Relaxed structures from a DFT study of Mo on Al's site in InAl3P4 (P-43m)

They can include metastable forms and reference structures, such as a clean host or a free molecule. Learned potentials proposed many of the starting structures, and made any amorphous part.

A periodic cell (Al35In12MoP48, charge +2, atomic moments summing to 0.9 μB), relaxed in r2SCAN:
96
Lattice="5.5794 11.1589 5.5794 5.5794 5.5794 -11.1589 -5.5794 11.1589 -5.5794" pbc="T T T"
P 1.487 18.233 -15.238
Al 2.828 16.703 -13.9
P 4.112 12.602 -12.606
P 1.453 15.272 -12.611
Al 2.798 13.948 -11.14
In 0.048 16.733 -11.134
Al 2.83 19.489 -11.116
P 4.121 9.66 -9.653
P 1.453 12.618 -9.7
P 7.043 12.631 -9.689
P -1.461 15.298 -9.724
P 4.129 15.289 -9.701
P 1.462 18.203 -9.68
P 4.135 20.867 -9.706
Mo 5.589 8.36 -8.363
Al -2.79 11.162 -8.374
Al 0.007 13.97 -8.368
Al 5.587 13.97 -8.365
Al 2.804 16.735 -8.353
Al 5.582 19.521 -8.367
Al 2.797 22.3 -8.362
Al 5.583 25.09 -8.369
Al 2.763 11.195 -8.328
Al 0.005 19.53 -8.344
P 4.106 7.07 -7.073
P 7.053 9.665 -7.073
P 1.451 9.704 -7.032
P -1.458 12.622 -7.041
P 4.126 12.635 -7.042
P 1.456 15.291 -7.027
P 7.041 15.292 -7.029
P 4.118 18.209 -7.031
P 1.458 20.863 -7.027
P 7.029 20.866 -7.027
P 4.115 23.78 -7.042
Al -2.784 8.369 -5.569
In 0.01 11.184 -5.57
In 5.536 11.188 -5.561
Al 8.368 13.944 -5.592
Al -2.753 14 -5.617
Al 2.793 13.965 -5.57
In 5.571 16.743 -5.59
In 11.115 16.739 -5.598
In 0.013 16.766 -5.581
Al 2.786 19.532 -5.569
Al 8.34 19.495 -5.61
In 5.567 22.325 -5.579
Al 2.763 8.413 -5.539
P 1.452 7.029 -4.132
P -1.444 9.707 -4.123
P 4.138 9.701 -4.112
P 1.473 12.62 -4.12
P 7.056 12.597 -4.132
P -1.437 15.284 -4.124
P 4.134 15.29 -4.124
P 9.713 15.272 -4.125
P 1.463 18.2 -4.105
P 7.03 18.202 -4.117
P 4.122 20.868 -4.122
Al 2.795 5.592 -2.795
Al 0.013 8.372 -2.781
Al 2.793 11.164 -2.78
Al 5.576 13.941 -2.801
Al 0.025 13.953 -2.788
Al 2.793 16.733 -2.785
Al 8.338 16.701 -2.833
Al -2.75 16.77 -2.826
Al 0.005 19.54 -2.785
Al 5.565 19.534 -2.787
P 1.45 4.128 -1.465
P 4.115 7.041 -1.456
P 1.461 9.706 -1.452
P -1.442 12.624 -1.459
P 4.129 12.617 -1.461
P 1.462 15.284 -1.45
P 7.032 15.283 -1.461
P -1.447 18.197 -1.452
P 4.115 18.205 -1.46
P 1.464 20.885 -1.428
In 0.051 5.615 -0.014
Al 2.802 8.383 0.004
In 0.016 11.162 0.013
In 5.582 11.165 0.001
Al 2.797 13.947 -0.004
Al 8.363 13.946 -0.009
In 0.017 16.743 0.001
In 5.563 16.74 -0.013
P 4.134 9.71 1.461
P 1.466 12.624 1.459
P 7.043 12.62 1.458
P 4.124 15.284 1.451
P 1.47 18.198 1.464
Al 2.786 11.154 2.78
Al 5.582 13.954 2.768
Al 2.787 16.721 2.788
P 4.123 12.631 4.106

A periodic cell (Al17In6MoP24, charge +2, net moment 1 μB), relaxed in HSE06 with forces of up to 0.16 eV/Å left:
48
Lattice="-5.5794 -5.5794 5.5794 -5.5794 5.5794 5.5794 -5.5794 0 -11.1589" pbc="T T T"
P -7.053 1.504 -7.09
P -9.714 4.132 -7.02
Al -8.347 -2.746 -5.621
In -11.129 -0.008 -5.585
In -5.514 -0.001 -5.581
Al -8.389 2.839 -5.546
P -7.029 -1.441 -4.152
P -9.692 -4.066 -4.065
P -12.649 -1.504 -4.065
P -9.707 1.459 -4.138
Mo -11.163 -2.78 -2.786
Al -8.329 0.044 -2.842
Al -2.788 -0.022 -2.792
Al -11.154 2.792 -2.795
Al -5.569 2.78 -2.774
Al -13.987 0.041 -2.744
P -7.017 -4.12 -1.472
P -9.67 -1.502 -1.52
P -4.119 -1.473 -1.464
P -7.025 1.442 -1.458
P -12.607 1.464 -1.455
P -9.696 4.106 -1.459
Al -8.33 -2.839 0.024
In -11.189 -0.006 -0.004
In -5.569 -0.018 -0.012
In -0.057 -0.003 -0.012
Al -8.353 2.771 -0.002
P -7.032 -1.46 1.442
P -9.686 1.419 1.429
P -9.696 -4.121 1.465
P -12.603 -1.459 1.468
P -4.136 1.459 1.464
P -7.038 4.111 1.455
Al -2.814 -0.029 2.734
Al -5.583 -2.797 2.768
Al -13.92 -0.027 2.835
Al -8.365 -0.027 2.784
Al -11.136 2.779 2.761
Al -5.604 2.776 2.805
P -7.036 -4.12 4.107
P -9.698 -1.459 4.125
P -4.129 -1.458 4.11
P -7.052 1.419 4.146
Al -8.405 -2.839 5.546
In -11.162 -0.019 5.579
Al -8.381 2.773 5.577
P -9.71 1.442 7.03
P -7.033 4.108 7.031

A periodic cell (Al17In6MoP24, charge +1, net moment 2 μB), relaxed in HSE06:
48
Lattice="-5.5794 -5.5794 5.5794 -5.5794 5.5794 5.5794 -5.5794 0 -11.1589" pbc="T T T"
P -7.051 1.462 -7.043
Al -8.357 -2.758 -5.597
In -5.552 -0.005 -5.575
Al -8.384 2.821 -5.558
P -9.698 -4.112 -4.11
P -7.03 -1.452 -4.128
P -9.71 1.461 -4.132
Mo -11.164 -2.782 -2.783
Al -13.974 0.028 -2.758
Al -8.346 0.03 -2.823
Al -2.79 -0.007 -2.79
Al -11.161 2.791 -2.79
Al -5.578 2.788 -2.785
P -7.026 -4.122 -1.459
P -9.682 -1.462 -1.471
P -4.12 -1.46 -1.455
P -7.029 1.45 -1.456
P -9.705 4.115 -1.454
P -12.614 1.464 -1.448
Al -8.348 -2.82 0.019
In -11.17 0.006 0.003
In -5.578 -0.01 -0.004
In -0.028 -0.004 -0.007
Al -8.364 2.781 -0.002
P -9.697 1.445 1.448
P -9.703 -4.125 1.462
P -7.039 -1.456 1.454
P -12.609 -1.448 1.461
P -4.134 1.458 1.459
P -7.04 4.12 1.452
Al -5.585 -2.791 2.784
Al -13.935 -0.013 2.822
Al -8.37 -0.009 2.789
Al -2.808 -0.016 2.757
Al -11.146 2.787 2.786
Al -5.595 2.788 2.792
P -7.038 -4.122 4.118
P -9.702 -1.458 4.122
P -4.132 -1.451 4.122
P -7.044 1.447 4.13
P -4.131 4.126 4.129
Al -8.392 -2.818 5.561
In -11.159 -0.01 5.58
In -5.572 0.005 5.572
Al -8.377 2.781 5.582
P -9.712 1.451 7.037
P -7.035 4.116 7.032
P -7.057 -1.462 7.051

A periodic cell (Al17In6MoP24, charge -1), relaxed in HSE06:
48
Lattice="-5.5794 -5.5794 5.5794 -5.5794 5.5794 5.5794 -5.5794 0 -11.1589" pbc="T T T"
Al -8.364 -0.011 -8.354
P -7.036 1.46 -7.05
P -9.701 -1.47 -7.032
Al -8.354 -2.812 -5.585
In -5.6 -0.004 -5.602
Al -8.37 2.764 -5.586
P -9.69 -4.122 -4.125
P -12.611 -1.48 -4.115
P -7.026 -1.468 -4.12
P -9.704 1.443 -4.125
P -12.607 4.12 -4.127
Mo -11.149 -2.8 -2.798
Al -8.364 -0.006 -2.785
Al -2.781 -0.002 -2.799
Al -11.152 2.779 -2.798
P -7.026 -4.145 -1.455
P -9.691 -1.479 -1.476
P -4.115 -1.463 -1.46
P -12.605 1.448 -1.471
P -7.02 1.462 -1.47
P -9.697 4.121 -1.467
Al -8.36 -2.787 -0.011
In -16.702 -0.007 0.003
In -11.131 -0.02 -0.028
In -5.581 -0.01 -0.009
Al -8.371 2.785 -0.014
P -9.689 -4.14 1.436
P -12.602 -1.468 1.435
P -4.116 1.437 1.442
P -7.027 4.117 1.441
P -7.031 -1.465 1.461
P -9.702 1.456 1.454
Al -11.145 -2.799 2.76
Al -5.582 -2.797 2.802
Al -13.939 -0.011 2.759
Al -8.362 0.002 2.783
Al -11.159 2.78 2.792
Al -5.564 2.783 2.771
P -7.034 -4.14 4.128
P -9.694 -1.469 4.101
P -7.02 1.458 4.11
P -4.114 4.109 4.105
Al -8.361 -2.786 5.575
In -11.137 -0.009 5.57
In -5.593 -0.024 5.587
Al -8.354 2.786 5.578
P -9.704 1.466 7.034
Al -8.36 -0.005 8.347

A periodic cell (Al17In6MoP24, charge -2, net moment 1 μB), relaxed in HSE06:
48
Lattice="-5.5794 -5.5794 5.5794 -5.5794 5.5794 5.5794 -5.5794 0 -11.1589" pbc="T T T"
P -7.031 -1.445 -9.697
Al -8.382 -0.004 -8.334
P -7.071 1.47 -7.055
P -9.699 -1.482 -7.011
Al -8.335 -2.824 -5.57
In -5.613 0.014 -5.625
Al -8.389 2.755 -5.604
In -11.181 -0.053 -5.536
P -9.656 -4.105 -4.115
P -12.627 -1.502 -4.092
P -7.008 -1.469 -4.121
P -9.703 1.437 -4.117
Mo -11.155 -2.829 -2.795
Al -8.363 -0.024 -2.782
Al -2.783 0.006 -2.798
Al -11.152 2.773 -2.799
P -7.013 -4.141 -1.461
P -9.673 -1.506 -1.505
P -4.116 -1.455 -1.453
P -12.599 1.439 -1.479
P -7.024 1.472 -1.477
P -9.692 4.133 -1.476
In -11.117 -0.054 -0.064
Al -8.354 -2.776 -0.026
In -16.687 0.017 0.029
In -5.593 0 -0.008
Al -8.374 2.795 -0.02
P -9.685 -4.137 1.425
P -12.604 -1.48 1.416
P -4.13 1.44 1.446
P -9.708 1.453 1.438
P -7.028 4.127 1.438
P -7.029 -1.463 1.469
Al -11.145 -2.794 2.749
Al -13.922 -0.004 2.74
Al -5.581 -2.795 2.814
Al -8.361 0.017 2.78
Al -11.147 2.782 2.787
Al -5.577 2.781 2.777
P -7.04 -4.138 4.138
P -9.692 -1.465 4.092
P -7.017 1.452 4.125
P -4.136 4.111 4.104
Al -8.367 -2.777 5.591
In -11.128 -0.002 5.568
Al -8.348 2.794 5.586
P -9.701 1.472 7.04
Al -8.359 -0.023 8.344

A periodic cell (Al17In6MoP24, charge +3), relaxed in HSE06:
48
Lattice="-5.5794 -5.5794 5.5794 -5.5794 5.5794 5.5794 -5.5794 0 -11.1589" pbc="T T T"
P -6.99 1.515 -7.084
Al -8.33 -2.717 -5.632
In -11.11 0.031 -5.617
In -5.489 -0.03 -5.544
Al -8.409 2.863 -5.529
P -9.759 -4.057 -4.065
P -12.597 -1.491 -4.074
P -7.032 -1.447 -4.134
P -9.704 1.457 -4.128
Mo -11.164 -2.767 -2.784
Al -2.789 -0.021 -2.791
Al -8.316 0.054 -2.842
Al -11.159 2.797 -2.792
Al -5.58 2.784 -2.761
P -7.021 -4.113 -1.469
P -9.724 -1.49 -1.502
P -4.116 -1.463 -1.46
P -12.618 1.462 -1.454
P -9.699 4.101 -1.457
P -7.029 1.443 -1.442
Al -8.316 -2.847 0.044
In -11.211 0.034 0.036
In -5.569 -0.019 -0.012
In -0.092 -0.032 -0.041
Al -8.353 2.774 0.011
P -7.031 -1.449 1.444
P -9.681 1.429 1.445
P -9.702 -4.108 1.473
P -12.611 -1.452 1.474
P -4.139 1.463 1.469
P -7.04 4.119 1.457
Al -2.826 -0.036 2.717
Al -5.583 -2.794 2.761
Al -8.37 -0.03 2.79
Al -11.129 2.783 2.776
Al -5.613 2.781 2.801
Al -13.913 -0.036 2.865
P -7.04 -4.107 4.108
P -9.709 -1.451 4.132
P -4.131 -1.454 4.11
P -7.06 1.428 4.137
P -4.134 4.131 4.134
Al -8.425 -2.846 5.537
In -11.169 -0.018 5.584
Al -8.387 2.773 5.571
P -9.714 1.443 7.023
P -7.04 4.104 7.036
Al -8.426 0.052 8.421

A periodic cell (Al17In6MoP24, charge -3), relaxed in HSE06:
48
Lattice="-5.5794 -5.5794 5.5794 -5.5794 5.5794 5.5794 -5.5794 0 -11.1589" pbc="T T T"
P -7.056 -1.422 -9.669
Al -8.409 0.025 -8.309
P -9.709 -1.468 -6.978
P -7.088 1.495 -7.05
In -5.626 0.039 -5.623
Al -8.416 2.766 -5.609
In -11.13 -5.532 -5.516
Al -8.346 -2.812 -5.536
In -11.2 -0.047 -5.497
P -9.669 -4.079 -4.084
P -12.653 -1.501 -4.062
P -7.012 -1.448 -4.107
P -9.711 1.448 -4.096
Mo -11.171 -2.812 -2.776
Al -5.577 -2.776 -2.778
Al -8.374 -0.018 -2.763
Al -2.8 0.027 -2.78
Al -11.172 2.781 -2.781
P -9.68 -1.502 -1.498
P -12.622 1.447 -1.46
P -7.045 1.498 -1.461
P -9.702 4.152 -1.47
P -7.018 -4.118 -1.445
P -4.131 -1.433 -1.434
In -11.132 -0.053 -0.061
Al -8.362 -2.759 -0.016
In -5.614 0.023 0.007
Al -8.395 2.82 -0.003
P -9.701 -4.115 1.439
P -12.633 -1.469 1.418
P -9.73 1.471 1.449
P -7.043 -1.44 1.492
P -4.16 1.463 1.468
P -7.045 4.15 1.454
Al -11.166 -2.768 2.762
Al -5.592 -2.774 2.837
Al -13.928 0.021 2.754
Al -8.378 0.048 2.796
Al -5.601 2.801 2.801
P -9.71 -1.441 4.105
P -7.026 1.465 4.147
P -4.168 4.136 4.124
P -7.061 -4.113 4.159
Al -8.393 -2.76 5.618
In -11.14 0.021 5.586
Al -8.356 2.816 5.603
P -9.714 1.498 7.055
Al -8.379 -0.012 8.36

A periodic cell (Al17In6MoP24, charge -1, net moment 2 μB), relaxed in HSE06:
48
Lattice="-5.5794 -5.5794 5.5794 -5.5794 5.5794 5.5794 -5.5794 0 -11.1589" pbc="T T T"
P -7.043 -1.439 -9.687
P -9.721 -1.475 -7
P -7.104 1.468 -7.043
Al -8.338 -2.804 -5.574
In -5.607 0.024 -5.622
Al -8.404 2.776 -5.583
In -11.132 -5.554 -5.539
In -11.197 -0.037 -5.536
P -9.642 -4.109 -4.111
P -7.009 -1.458 -4.126
P -9.716 1.443 -4.114
Mo -11.163 -2.799 -2.787
Al -8.343 0.001 -2.793
Al -2.792 0.01 -2.79
Al -11.161 2.785 -2.79
P -7.016 -4.131 -1.457
P -9.638 -1.478 -1.483
P -4.121 -1.451 -1.451
P -12.605 1.445 -1.465
P -7.023 1.479 -1.47
P -9.697 4.139 -1.472
Al -8.349 -2.789 -0.007
In -11.122 -0.038 -0.047
In -5.595 0.002 -0.006
Al -8.377 2.8 -0.014
P -9.698 -4.132 1.432
P -12.598 -1.474 1.421
P -9.704 1.457 1.443
P -7.036 -1.452 1.469
P -4.145 1.449 1.459
P -7.041 4.131 1.451
Al -11.146 -2.787 2.762
Al -5.596 -2.786 2.818
Al -13.911 -0.006 2.76
Al -8.37 0.015 2.789
Al -2.831 -0.006 2.82
Al -11.147 2.788 2.787
Al -5.595 2.788 2.792
P -7.045 -4.131 4.147
P -9.704 -1.454 4.109
P -7.038 1.457 4.137
P -4.153 4.121 4.125
Al -8.392 -2.789 5.587
In -11.143 0.001 5.583
Al -8.365 2.801 5.596
P -9.719 1.479 7.05
P -7.101 -1.476 7.061
Al -8.397 0.002 8.371

A periodic cell (Al17In6MoP24, charge -1, net moment 4 μB), relaxed in HSE06:
48
Lattice="-5.5794 -5.5794 5.5794 -5.5794 5.5794 5.5794 -5.5794 0 -11.1589" pbc="T T T"
P -7.029 -1.417 -9.687
P -9.686 -1.464 -7.023
P -7.137 1.485 -6.971
In -11.135 -5.533 -5.554
Al -8.305 -2.808 -5.62
In -5.603 0.044 -5.606
Al -8.436 2.771 -5.537
P -9.609 -4.087 -4.181
P -7.004 -1.465 -4.135
P -9.741 1.414 -4.091
Mo -11.165 -2.782 -2.786
Al -8.358 -0.034 -2.782
Al -2.792 -0.009 -2.789
Al -11.161 2.787 -2.79
P -12.58 1.416 -1.489
P -7.034 1.46 -1.471
P -9.711 4.16 -1.473
P -7.019 -4.117 -1.436
P -9.592 -1.492 -1.389
P -4.122 -1.456 -1.437
In -11.132 -0.057 -0.03
In -5.598 -0.001 0.003
Al -8.383 2.803 -0.027
Al -8.32 -2.789 0.057
P -12.633 -1.459 1.443
P -9.708 1.46 1.434
P -4.143 1.464 1.44
P -7.04 4.128 1.437
P -9.698 -4.136 1.458
P -7.006 -1.447 1.508
Al -11.175 -2.789 2.754
Al -5.568 -2.789 2.825
Al -13.932 0.035 2.77
Al -8.37 0.024 2.789
Al -2.811 0.032 2.811
Al -11.148 2.787 2.793
Al -5.596 2.789 2.787
P -7.044 -4.136 4.122
P -9.733 -1.449 4.07
P -7.034 1.46 4.146
P -4.156 4.114 4.134
Al -8.421 -2.789 5.524
In -5.606 -0.057 5.604
In -11.14 -0.002 5.574
Al -8.358 2.803 5.608
P -7.147 -1.488 6.965
P -9.709 1.46 7.05
Al -8.383 -0.033 8.36

A periodic cell (Al17In6MoP24, charge -2, net moment 3 μB), relaxed in HSE06:
48
Lattice="-5.5794 -5.5794 5.5794 -5.5794 5.5794 5.5794 -5.5794 0 -11.1589" pbc="T T T"
P -7.017 -1.437 -9.696
Al -8.36 0.027 -8.346
P -9.672 -1.476 -7.033
P -7.082 1.488 -7.008
Al -8.323 -2.835 -5.602
In -5.625 0.021 -5.609
Al -8.399 2.747 -5.571
P -9.647 -4.078 -4.155
P -7.021 -1.484 -4.121
P -9.719 1.409 -4.111
Mo -11.159 -2.788 -2.795
Al -8.376 -0.051 -2.77
Al -2.782 -0.004 -2.798
Al -11.15 2.763 -2.797
P -4.117 -1.456 -1.452
P -12.583 1.41 -1.487
P -7.036 1.465 -1.476
P -9.705 4.145 -1.477
P -7.022 -4.13 -1.443
P -9.629 -1.527 -1.424
Al -8.341 -2.789 0.033
In -11.111 -0.07 -0.038
In -16.673 0.024 0.018
In -5.593 0.003 -0.01
Al -8.385 2.801 -0.025
P -9.702 -4.146 1.448
P -12.627 -1.469 1.433
P -9.706 1.463 1.445
P -4.123 1.451 1.43
P -7.029 4.124 1.433
P -7.006 -1.452 1.492
Al -11.17 -2.789 2.748
Al -13.943 0.031 2.747
Al -5.557 -2.791 2.814
Al -8.362 0.022 2.783
Al -11.155 2.782 2.792
Al -5.571 2.785 2.773
P -7.022 -4.147 4.117
P -9.719 -1.455 4.072
P -7.018 1.465 4.12
P -4.124 4.098 4.107
Al -8.382 -2.791 5.531
In -5.602 -0.07 5.591
In -11.128 0.002 5.571
Al -8.34 2.803 5.589
P -7.092 -1.518 6.976
P -9.687 1.466 7.041
Al -8.348 -0.051 8.332

A periodic cell (Al17In6MoP24, charge -2, net moment 5 μB), relaxed in HSE06:
48
Lattice="-5.5794 -5.5794 5.5794 -5.5794 5.5794 5.5794 -5.5794 0 -11.1589" pbc="T T T"
Al -8.38 -0.024 -8.338
P -9.711 -1.501 -7.021
P -7.121 1.397 -7.001
Al -8.341 -2.828 -5.573
In -11.166 -0.042 -5.556
In -5.607 0.001 -5.62
Al -8.382 2.752 -5.599
P -9.607 -4.177 -4.17
P -7.021 -1.466 -4.108
P -9.708 1.442 -4.119
P -12.612 4.119 -4.122
Mo -11.157 -2.8 -2.792
Al -8.361 -0.002 -2.772
Al -2.781 -0.004 -2.798
Al -11.15 2.77 -2.797
P -7.031 -4.145 -1.46
P -4.119 -1.455 -1.456
P -12.597 1.446 -1.479
P -7.003 1.484 -1.475
P -9.689 4.121 -1.471
P -9.596 -1.426 -1.415
Al -8.349 -2.777 0.001
In -16.695 0.001 0.024
In -11.133 -0.041 -0.049
In -5.586 0.003 -0.006
Al -8.374 2.784 -0.013
P -9.691 -4.153 1.427
P -12.588 -1.495 1.422
P -4.116 1.437 1.444
P -7.025 4.126 1.434
P -7.018 -1.45 1.48
P -9.715 1.46 1.454
Al -11.132 -2.794 2.748
Al -13.925 -0.023 2.739
Al -5.592 -2.795 2.814
Al -8.362 0.024 2.784
Al -11.162 2.781 2.796
Al -5.566 2.784 2.768
P -7.032 -4.152 4.136
P -9.706 -1.452 4.086
P -7.011 1.463 4.112
P -4.125 4.111 4.095
Al -8.372 -2.777 5.564
In -11.135 0.005 5.567
Al -8.352 2.788 5.577
P -7.122 -1.423 6.975
P -9.716 1.482 7.041
Al -8.361 -0.006 8.337

A periodic cell (Al17In6MoP24, net moment 1 μB), relaxed in HSE06:
48
Lattice="-5.5794 -5.5794 5.5794 -5.5794 5.5794 5.5794 -5.5794 0 -11.1589" pbc="T T T"
P -7.058 1.464 -7.043
Al -8.353 -2.784 -5.594
In -11.159 -0.021 -5.566
In -5.565 0.007 -5.601
Al -8.384 2.791 -5.569
P -9.679 -4.118 -4.121
P -7.02 -1.449 -4.138
P -9.71 1.45 -4.123
Mo -11.157 -2.798 -2.793
Al -8.35 0.012 -2.803
Al -2.787 -0.009 -2.795
Al -11.159 2.786 -2.793
P -7.023 -4.134 -1.461
P -9.675 -1.473 -1.478
P -4.121 -1.464 -1.459
P -12.611 1.454 -1.463
P -7.02 1.458 -1.468
P -9.697 4.116 -1.463
Al -8.351 -2.801 0.001
In -11.156 -0.018 -0.025
In -5.582 -0.01 -0.006
In -0.009 0.006 0.01
Al -8.365 2.779 -0.009
P -9.692 -4.132 1.447
P -12.605 -1.463 1.445
P -9.703 1.442 1.441
P -7.033 4.114 1.449
P -7.036 -1.461 1.459
P -4.13 1.446 1.455
Al -11.147 -2.795 2.774
Al -5.591 -2.795 2.796
Al -13.934 -0.013 2.785
Al -8.368 -0.003 2.786
Al -2.8 -0.014 2.788
Al -11.153 2.784 2.78
Al -5.581 2.784 2.792
P -7.046 -4.131 4.126
P -9.699 -1.463 4.111
P -4.132 -1.464 4.125
P -7.031 1.442 4.13
P -4.132 4.129 4.13
Al -8.383 -2.799 5.573
In -11.151 -0.011 5.575
Al -8.369 2.78 5.581
P -9.716 1.461 7.038
P -7.038 4.117 7.034
P -7.06 -1.471 7.053
Al -8.386 0.013 8.371

A periodic cell (Al17In6MoP24, net moment 3 μB), relaxed in HSE06:
48
Lattice="-5.5794 -5.5794 5.5794 -5.5794 5.5794 5.5794 -5.5794 0 -11.1589" pbc="T T T"
P -7.044 -1.445 -9.688
P -9.713 -1.483 -7.009
P -7.137 1.458 -7.038
Al -8.31 -2.785 -5.592
In -5.565 0.039 -5.634
Al -8.426 2.791 -5.571
In -11.168 -5.541 -5.538
In -11.175 -0.046 -5.543
P -6.984 -1.435 -4.153
P -9.602 -4.12 -4.125
P -9.72 1.436 -4.115
Mo -11.159 -2.808 -2.791
Al -8.321 0.012 -2.818
Al -2.787 -0.008 -2.794
Al -11.16 2.785 -2.793
P -6.991 -4.14 -1.458
P -9.602 -1.474 -1.481
P -4.117 -1.462 -1.457
P -12.599 1.438 -1.47
P -7.023 1.47 -1.471
P -9.691 4.132 -1.479
In -11.137 -0.045 -0.05
Al -8.316 -2.81 0
In -5.598 -0.015 -0.017
Al -8.372 2.789 -0.013
P -9.683 -4.128 1.436
P -12.602 -1.478 1.42
P -9.703 1.433 1.427
P -7.036 4.119 1.447
P -7.03 -1.458 1.468
P -4.163 1.44 1.452
Al -11.146 -2.796 2.762
Al -5.594 -2.796 2.808
Al -13.89 -0.017 2.784
Al -8.368 0.002 2.786
Al -2.845 -0.018 2.79
Al -11.138 2.784 2.771
Al -5.597 2.786 2.8
P -7.055 -4.126 4.138
P -9.706 -1.462 4.1
P -7.031 1.434 4.144
P -4.168 4.142 4.145
Al -8.419 -2.806 5.574
In -11.133 -0.015 5.585
Al -8.362 2.789 5.585
P -9.714 1.473 7.044
P -7.13 -1.47 7.052
Al -8.414 0.012 8.387

A periodic cell (Al17In6MoP24, charge +2, net moment 1 μB), relaxed in DD-RSH-CAM with forces of up to 0.16 eV/Å left:
48
Lattice="-5.5794 -5.5794 5.5794 -5.5794 5.5794 5.5794 -5.5794 0 -11.1589" pbc="T T T"
P -7.059 1.51 -7.095
P -9.711 4.13 -7.023
Al -8.347 -2.744 -5.622
In -11.132 -0.012 -5.582
In -5.518 0.001 -5.584
Al -8.388 2.84 -5.545
P -9.686 -4.061 -4.06
P -12.655 -1.509 -4.06
P -7.032 -1.443 -4.15
P -9.706 1.462 -4.137
Mo -11.163 -2.78 -2.786
Al -8.33 0.044 -2.843
Al -2.788 -0.022 -2.792
Al -11.154 2.792 -2.795
Al -5.57 2.781 -2.774
Al -13.987 0.042 -2.743
P -7.02 -4.118 -1.474
P -9.664 -1.508 -1.526
P -4.116 -1.477 -1.467
P -7.026 1.444 -1.459
P -12.608 1.467 -1.456
P -9.695 4.103 -1.46
Al -8.331 -2.838 0.024
In -11.186 -0.009 -0.007
In -5.568 -0.018 -0.012
In -0.053 -0.001 -0.009
Al -8.354 2.771 -0.002
P -7.034 -1.462 1.444
P -9.684 1.42 1.431
P -9.695 -4.12 1.466
P -12.604 -1.459 1.471
P -4.133 1.462 1.466
P -7.041 4.109 1.457
Al -2.813 -0.03 2.733
Al -5.583 -2.796 2.768
Al -13.921 -0.027 2.837
Al -8.365 -0.028 2.784
Al -11.137 2.779 2.76
Al -5.605 2.776 2.806
P -7.037 -4.119 4.105
P -9.696 -1.461 4.122
P -4.127 -1.459 4.107
P -7.054 1.421 4.144
Al -8.404 -2.839 5.545
In -11.162 -0.019 5.579
Al -8.38 2.772 5.578
P -9.709 1.444 7.032
P -7.034 4.106 7.032

A periodic cell (Al17In6MoP24, charge +1, net moment 2 μB), relaxed in DD-RSH-CAM:
48
Lattice="-5.5794 -5.5794 5.5794 -5.5794 5.5794 5.5794 -5.5794 0 -11.1589" pbc="T T T"
P -7.056 1.463 -7.044
Al -8.357 -2.757 -5.597
In -5.551 -0.004 -5.577
Al -8.384 2.822 -5.558
P -9.694 -4.111 -4.109
P -7.031 -1.453 -4.127
P -9.708 1.463 -4.13
Mo -11.164 -2.782 -2.783
Al -13.974 0.029 -2.758
Al -8.346 0.03 -2.823
Al -2.79 -0.007 -2.79
Al -11.161 2.791 -2.79
Al -5.578 2.787 -2.785
P -7.028 -4.12 -1.46
P -9.678 -1.464 -1.472
P -4.117 -1.463 -1.458
P -7.031 1.452 -1.458
P -9.702 4.112 -1.456
P -12.616 1.466 -1.449
Al -8.348 -2.82 0.019
In -11.17 0.005 0.002
In -5.578 -0.011 -0.004
In -0.028 -0.003 -0.006
Al -8.364 2.78 -0.002
P -9.701 -4.123 1.464
P -7.041 -1.458 1.456
P -12.612 -1.45 1.463
P -9.695 1.447 1.45
P -4.133 1.46 1.461
P -7.042 4.119 1.455
Al -5.585 -2.791 2.784
Al -13.935 -0.013 2.823
Al -8.37 -0.008 2.79
Al -2.808 -0.016 2.757
Al -11.146 2.787 2.785
Al -5.596 2.788 2.793
P -7.041 -4.121 4.117
P -9.7 -1.46 4.12
P -4.13 -1.454 4.119
P -7.046 1.448 4.129
P -4.129 4.124 4.127
Al -8.393 -2.818 5.561
In -11.159 -0.011 5.58
In -5.572 0.004 5.573
Al -8.377 2.781 5.582
P -9.71 1.453 7.038
P -7.038 4.114 7.034
P -7.061 -1.463 7.053

A periodic cell (Al17In6MoP24, charge -1), relaxed in DD-RSH-CAM:
48
Lattice="-5.5794 -5.5794 5.5794 -5.5794 5.5794 5.5794 -5.5794 0 -11.1589" pbc="T T T"
Al -8.365 -0.011 -8.353
P -7.041 1.462 -7.052
P -9.698 -1.474 -7.033
Al -8.353 -2.813 -5.585
In -5.6 -0.002 -5.603
Al -8.371 2.763 -5.585
P -9.685 -4.12 -4.123
P -12.616 -1.482 -4.114
P -7.027 -1.468 -4.119
P -9.702 1.443 -4.122
P -12.609 4.12 -4.125
Mo -11.149 -2.8 -2.798
Al -8.363 -0.006 -2.784
Al -2.781 -0.002 -2.798
Al -11.152 2.779 -2.798
P -7.028 -4.144 -1.456
P -9.687 -1.481 -1.477
P -4.113 -1.466 -1.463
P -12.606 1.448 -1.474
P -7.022 1.465 -1.471
P -9.695 4.119 -1.47
Al -8.359 -2.786 -0.011
In -16.702 -0.005 0.005
In -11.13 -0.021 -0.029
In -5.582 -0.01 -0.01
Al -8.371 2.785 -0.014
P -9.687 -4.139 1.437
P -12.604 -1.471 1.436
P -4.115 1.438 1.443
P -7.029 4.115 1.443
P -7.033 -1.466 1.464
P -9.701 1.458 1.455
Al -11.145 -2.799 2.759
Al -5.582 -2.797 2.803
Al -13.938 -0.011 2.758
Al -8.362 0.003 2.783
Al -11.16 2.78 2.792
Al -5.564 2.783 2.772
P -7.037 -4.138 4.128
P -9.692 -1.471 4.097
P -7.021 1.46 4.109
P -4.112 4.107 4.104
Al -8.363 -2.785 5.575
In -11.136 -0.01 5.57
In -5.593 -0.025 5.588
Al -8.353 2.786 5.578
P -9.702 1.468 7.036
Al -8.362 -0.005 8.346
